Simulation summary

[HSE06 on r2SCAN geometries] amorphous In-Zn oxide (In:Zn = 1:2), In atom (bonded to 5 O; 2.75 Å from the defect) at interstitial H (charge +1; as a hydroxyl; nearest metals Zn at 2.3 Å, Zn at 2.5 Å, In at 2.7 Å, In at 2.7 Å and In at 2.7 Å) (remark: such values missed their lab check, which had only other elements; a learned potential made the glass; the sign means little, as η is near 1): quadrupole coupling C_Q of ¹¹⁵In = -175 MHz
[HSE06 on r2SCAN geometries] Ga-Zn-O in the amorphous phase (Ga:Zn at. ratio 5:1), O atom (bonded to 3 Ga; 3.83 Å from the defect) at an O vacancy with two H 2.7 and 4.2 Å away (charge +2; as one H on metal and a hydroxyl; the missing O was bonded to 3 Ga; the metals nearest to the vacant site are Ga at 2.0 Å, Ga at 2.1 Å, Ga at 2.4 Å, Ga at 2.8 Å and Ga at 3.4 Å) (remark: such values missed their lab check; a learned potential made the glass): quadrupole coupling C_Q of ¹⁷O = 5.90 MHz
[r²SCAN] CoSi2 in Fm-3m, Ca on Si's site: Bader charge of Ca = 1.14 e, magnetic moment of Ca = 0 μB, relaxation volume = 14.5 Å³, shortest Ca-Co distance = 2.46 Å, shortest Ca-Si distance = 2.79 Å
[r²SCAN] In-Zn-O in the amorphous phase (In:Zn at. ratio 1:5), O atom (neighbours Zn at 1.91 Å (which has 4 O), Zn at 1.96 Å (3 O), Zn at 2.03 Å (4 O), In at 2.16 Å (5 O); 2.51 Å from the defect) at an O vacancy (charge 0; the missing O was bonded to 1 In and 3 Zn; nearest metals Zn at 1.7 Å, Zn at 1.7 Å, Zn at 1.7 Å, In at 2.5 Å and In at 3.4 Å) (remark: not checked against measurements; a learned potential made the glass; with the core hole its sign may differ): initial-state O 1s binding-energy shift (relative to its element's mean in the defect-free film) = -0.02 eV, initial-state O 1s binding-energy shift (relative to the same atom without the defect) = 0.37 eV
[r²SCAN] SH-treated Ga dangling bond (N3 back-bonded) near the SiO2/GaN interface on the polar faces, 0.7 Å inside GaN from interface 1, SiO2/GaN on the (0001) Ga face (remark: one site in one model; the site was built around H, so may be tight; a lower structure may be missing; a nearby site is lower; a lower state of another sort isn't counted; its depth differs with its charge; not checked against measurements): binding energy (positive if bound) relative to a free SH radical (charge +1 before and after) = 0.92 eV
[r2SCAN molecular dynamics] Ge(100)-(2×1) with Cl-saturated dimers (1 Cl on each dimer Ge), recoil ejection of Ge from the surface, kick along the outward normal to Ge, 4 Ge-Ge bonds to the surface, 3.28 Å below the highest atom, 1.28 nm² cell at 0 K, one trajectory at 10.42 eV recoil: force pulling the Ge back (at 9.99 fs) = 4.22 eV/Å, force pulling the Ge back (at 21.59 fs) = 3.98 eV/Å, force pulling the Ge back (at 34.85 fs) = 2.45 eV/Å, force pulling the Ge back (at 49.47 fs) = 2.26 eV/Å, force pulling the Ge back (at 65.48 fs) = 1.00 eV/Å, force pulling the Ge back (at 82.36 fs) = 0.77 eV/Å
[LAK on r2SCAN geometries] amorphous 4:2:3 indium-gallium-zinc oxide, O atom (neighbours Ga at 2.04 Å (which has 5 O), Zn at 2.06 Å (4 O), In at 2.11 Å (4 O), In at 2.26 Å (6 O); 2.77 Å from the defect) at an O vacancy (charge +2; the missing O was bonded to 1 In, 1 Ga and 1 Zn; nearest metals In at 2.3 Å, Zn at 2.7 Å, Zn at 2.7 Å, Ga at 3.2 Å and Ga at 3.4 Å) (remark: such values missed their lab check; a learned potential made the glass; includes a lasting rearrangement of the glass): quadrupole coupling C_Q of ¹⁷O = -3.34 MHz, field-gradient asymmetry η = 0.19
[HISS] an N vacancy near the interface of amorphous Al2O3 on amorphous Si3N4, 5.2 Å into the amorphous Si3N4 from interface 2, at a site bonded to 3 Si (remark: one site in one model; a metastable level in HSE06; the same calculation in HSE06 missed its lab check): transition level above valence band of amorphous Si3N4 (+2/+1) = 0.67 eV, transition level above valence band of amorphous Si3N4 (+1/0) = 3.01 eV, transition level above valence band of amorphous Si3N4 (0/-1) = 2.73 eV, transition level above valence band of amorphous Si3N4 (-1/-2) = 3.82 eV
[HSE06//r2SCAN+rVV10] Cl-substituted H/4H-SiC(000-1) (one H atop each outermost C, 12.2 H per nm² replaced), removal of one surface atom as SiCl(g), 0.98 nm² supercell (remark: not checked against measurements; a rebuilt layer, which a real surface needn't reach; an upper bound; on the hexagonally stacked one of this polytype's two terraces): removal energy (at the easiest site found, with any ligands taken from the surface) = 6.15 eV
[r2SCAN+rVV10] HNMe2 adsorbed on α-cristobalite SiO2(101) with 4.9 Si-H per nm², molecularly adsorbed at 0.61 per nm² (remark: not checked against measurements): adsorption energy (negative if bound) = -0.43 eV
[rev-vdW-DF2] an antiparallel bilayer of PtS2 sliding from AbC AcB to AbC BaC stacking, at -2% biaxial strain, sites lettered from the bottom, anions in capitals (remark: not checked against measurements; this method probably binds layers somewhat too strongly): interlayer binding energy = 20.23 meV/Å², sliding barrier = 22.27 meV per unit cell, sliding barrier per area = 2.129 meV/Å²
[r2SCAN-D4//ωB97X-D3(BJ)] intermediate of the gas-phase ligand exchange MoCp2Cl2 + AlCl3 → MoCpCl3 + AlCpCl2, singlet, with both the reactant and the product bonds (remark: not checked against measurements; spin-contaminated): enthalpy at 298 K relative to the separated reactants = 22.8 kJ/mol
[r²SCAN] amorphous 5:1:3 indium-gallium-zinc oxide, In atom (with a share of the trapped electrons; neighbours O at 2.16, 2.20, 2.28 and 2.30 Å; nearest metal Zn at 2.80 Å; 1.94 Å from the defect) at an O vacancy (charge 0; the missing O was bonded to 2 In and 2 Zn; nearest metals Zn at 1.5 Å, In at 1.9 Å, In at 2.0 Å, Zn at 2.9 Å and Zn at 3.5 Å) (remark: such values missed their lab check, which had only other elements; a learned potential made the glass; the structure isn't a minimum in HSE06): quadrupole coupling C_Q of ¹¹⁵In = -201 MHz, field-gradient asymmetry η = 0.64
[r2SCAN on HSE06 geometries] monoclinic HfO2 in P21/c, W–Al complex (W_Hf–Al_Hf), charge -1, spin 1, about C1 symmetry, nucleus: Hf with 7 O at 2.03 to 2.26 Å, 3.57 Å from the atom with the most spin (remark: hardly checked against measurements for such a metal; the isotropic part lacks core polarization): isotropic ¹⁷⁷Hf hyperfine coupling a = 5.18 MHz, axial ¹⁷⁷Hf hyperfine coupling b (A∥ = a + 2b) = 0.25 MHz
[ωB97X-D3(BJ)] intermediate of the gas-phase ligand exchange Ru(CH2CHCH2)2(cod) + AlCl3 → Ru(CH2CHCH2)(cod)Cl + Al(CH2CHCH2)Cl2, singlet, with both the old and the new bonds; cod: 1,5-cyclooctadiene: Al-C distance (bond that the reaction forms) = 1.97 Å, Al-C Mayer bond order (bond that the reaction forms) = 1.00
[RPBE on rescaled r2SCAN geometries] Ru in P63/mmc, Ti-S pair (Ti on Ru's site and S on Ru's site), 96-site supercell (remark: the same calculation in r2SCAN missed its lab check on indium's pairs in Cu and Ag): binding energy (of the most stable configuration found, positive if they attract) = 0.313 eV
[HSE06-D3(BJ)//r2SCAN+rVV10] H-terminated Si(110) (one H per surface Si atom), etch step (*Si)(*SiH)2Si• + CF4(g) → (*Si)(*SiH)2SiF + CF3(g) (the dangling bond taking F from CF4), cell area 1.25 nm² (remark: its k-points omit Γ, so the gap may be too wide): calculated gap of the thin slab with its surface states (before the step) = 1.57 eV, highest occupied level of the slab (before the step, relative to vacuum) = -5.28 eV, lowest unoccupied level of the slab (before the step, relative to vacuum) = -3.71 eV, calculated gap of the thin slab with its surface states (at the transition state) = 1.32 eV, calculated gap of the thin slab with its surface states (after the step, with any gaseous product gone) = 2.51 eV, highest occupied level of the slab (after the step, with any gaseous product gone, relative to vacuum) = -5.69 eV
[ωB97M-V//ωB97X-D3(BJ)] the gas-phase protolysis Al(CH3)Cl2 + HCl → AlCl3 + CH4 (remark: this method missed its lab check on activation energies): activation enthalpy at 298 K (from separated reactants, singlet path) = 14.8 kJ/mol
[r2SCAN+rVV10] amorphous phase of HfAl2O5, reaction Hf-O + H2 → Hf-H + H-O of one molecule with one Hf-O bond, for a single typical 2.11 Å bond, target Hf 7-fold coordinated by O, leaving O attached to 2 Al and 1 Hf at 100° and 101° to the bond (remark: not checked against measurements; a learned potential made the glass; other bonds change too; the search is unsure in glasses with a metal): energy of the molecule beside the bond before it reacts (relative to the free gas and the empty glass) = 0.91 eV
[r2SCAN+rVV10//rev-vdW-DF2] surface step Al(CH3CH(CH2)CH3)* + H* → Al* + CH3CH(CH3)CH3* on the Al-terminated NiAl(100) surface (remark: the same calculation in rev-vdW-DF2 missed its lab check): activation barrier from the separately adsorbed reactants = 1.85 eV
[r²SCAN] amorphous 4:1:1 indium-gallium-zinc oxide, O atom (bonded to 4 In; 3.17 Å from the defect) at an O vacancy (charge 0; the missing O was bonded to 4 In; nearest metals In at 2.0 Å, In at 2.1 Å, In at 2.5 Å, In at 2.7 Å and Ga at 3.4 Å) (remark: not checked against measurements; a learned potential made the glass; with the core hole its sign may differ): initial-state O 1s binding-energy shift (relative to its element's mean in the defect-free film) = 0.18 eV, initial-state O 1s binding-energy shift (relative to the same atom without the defect) = -0.03 eV
[r2SCAN+rVV10] individual Fe atom on the (0001) surface of Ti (remark: this method missed its lab check on barriers; functionals disagree on its spin): hopping diffusion barrier in the easiest direction = 0.095 eV
[DD-r2SCAN] InP, vacancy–S complex (Va_In–S_P), most stable configuration of each charge state (remark: the spin is unsure): transition level above valence band (0/-1) = 0.45 eV, pressure coefficient of the transition level's height above the valence band (0/-1) = -39 meV/GPa, pressure coefficient of the transition level's depth below the conduction band (0/-1) = 126 meV/GPa
[optB88-vdW//rev-vdW-DF2] the reaction H2* → 2 H* on Co/Si-terminated CoSi(100) precovered with 13.7 Si per nm², 1.17 nm² cell (remark: the same calculation in rev-vdW-DF2 missed its lab check on clean surfaces' barriers): activation barrier from the adsorbed reactant = 0.71 eV, reverse activation barrier from the separately adsorbed products = 1.67 eV, energy of the transition state relative to the gas-phase reactant = 0.63 eV
[ωB97X-D3(BJ)] transition state for gas-phase ligand exchange between VOCl3 and SiH(CH3)3 to give VH(O)Cl2 and SiCl(CH3)3, singlet PES: magnitude of the imaginary frequency = 185 cm-1, V-Si distance (additional bond between the two reactants) = 3.10 Å, V-Si Mayer bond order (additional bond between the two reactants) = 0.22, total Hirshfeld charge on the first reactant's atoms = -0.20 e
[rev-vdW-DF2] SiC(CH3)(CHC(CH3)(O))(O) adsorbate on the Rh(100) slab: net Bader charge on the adsorbate = -0.25 e, work function change on adsorption (one adsorbate per 1.16 nm²) = -0.77 eV, highest harmonic wavenumber of the adsorbate = 3039 cm-1
[r²SCAN] HfB2 in P6/mmm, Mg migration by the vacancy mechanism, on Hf's site, paired with a vacancy of Hf (remark: not checked against measurements; activation energies built on it missed their lab check): migration barrier (within the (001) plane) = 5.78 eV, upper bound on the migration barrier (in all three dimensions) = 9.03 eV, top of the highest hop in which the guest moves (above the lowest guest-vacancy pair) = 2.42 eV
[ωB97M-V/SMD//B3LYP-D4 with 12 explicit outer waters] aqueous [Ru(C2O4)3]³⁻, octahedral, doublet, ligand bound by 6 carboxyl O; ligand, in any protonation state: oxalate: total intrinsic atomic orbital charge on the outer waters = -0.57 e
[LAK on r2SCAN geometries] AlAs:Si (F-43m, [Si] = 1.4×10²¹ cm⁻³, 6.25% of the As sublattice), neutral dopants arranged periodically, fixed undoped r2SCAN cell, without spin-orbit interaction (remark: not checked against measurements): Fermi level below the valence band edge (undoped host with as many holes in jellium) = 0.230 eV
[B3LYP-D4/C-PCM] the first transition state in the aqueous cleavage of the In-N bond of InF2(H2O)-NHIn(OH)2(H2O) (a cluster model of InN) by HF, 3 further explicit waters, etchant at 1 mol/L, a path on which the metal first binds the new group; at this point: In-F forms: In-N distance (bond to the leaving group) = 2.172 Å, magnitude of the imaginary frequency = 96 cm-1, In-F distance (forming bond) = 2.533 Å, angle between the forming bond and the bond to the leaving group = 79 degrees
[r2SCAN+rVV10] Ce-doped Pbcn HfO2 (6.25 cat.% Ce), in-plane cell vectors of the polar phase's (001) plane scaled by +1% biaxial strain, own orientation of lowest energy, one special quasi-random Hf30Ce2O64 cell (remark: not checked against measurements): energy relative to the polar Pca21 film = 101.1 meV per formula unit
[RPBE//rev-vdW-DF2] the reaction CH3C(CH2)CH3* → CH3C(CH2)CH2* + H* on Al/Cu-terminated θ-CuAl2(101): energy of the transition state relative to the gas-phase reactant = 0.93 eV